Calculated properties

Q: What does r²SCAN give for calcium silicofluoride [P312, trigonal]?
A: The magnetic moment per atom is 0.00 μB/atom.

Q: What does r²SCAN+rVV10 give for the cesium tin iodide Cs$_3$Sn$_2$I$_9$ [P3m1, trigonal]?
A: The mass density is 4.79 g/cm^3, the energy relative to competing phases is 4 meV atom⁻¹ and the cohesion energy is 2.67 eV atom⁻¹.